| formula | symmetry | system | method | κ_L,a [W/m-K] | b-axis lattice thermal conductivity [W/m-K] | κ_lat (c axis) [W/m-K] |
|---|---|---|---|---|---|---|
| orthorhombic BaB4Se7 | Pmn21 | at 600 K | r²SCAN | 1.5 | 2.0 | 2.1 |